Compound & Space group & System & Theory & Result \\
\hline
Sr3ZrGe2O9 & P-3m1 & (10-10) surface & DFT (r2SCAN) & surface energy 0.93 J/m^2 \\
triclinic CuTa$_{12}$Mo$_{11}$O$_{48}$ & P1 & - & r2SCAN+U & mass per unit volume 7.84 g/cm^3; decomposition energy ΔE$_{d}$ (compound minus competing phases) 39 meV atom⁻¹ \\